Computed values

amorphous SiO2 with 1.4 free OH per nm², ligand transfer O* + CH3COCl → O-CO(CH3)* + Cl*, which hands Cl to a top Si atom (originally bonded to 4 O), 1.45 nm² cell
functional: transition-state theory on rev-vdW-DF2//r2SCAN+rVV10
remark: not checked against measurements; a higher saddle may lie on the way; a lower path may exist; one patch of a glass that a learned potential made; the barrier may be largely the molecule's release from another site; the site is in a strained three-membered ring; the surface is metastable, as it has a lower form
lg(r/s⁻¹) per free surface site at 150 °C, starting from the gas at a pressure of 1 Torr: -10.2
lg(r/s⁻¹) per free surface site at 250 °C, starting from the gas at a pressure of 1 Torr: -8.2
lg(r/s⁻¹) per free surface site at 350 °C, starting from the gas at a pressure of 1 Torr: -6.9
log10 of the unimolecular rate constant in s⁻¹ at 150 °C, adsorbed state to transition state: -6.4
log10 of the unimolecular rate constant in s⁻¹ at 250 °C, adsorbed state to transition state: -2.6
log10 of the unimolecular rate constant in s⁻¹ at 350 °C, adsorbed state to transition state: -0.1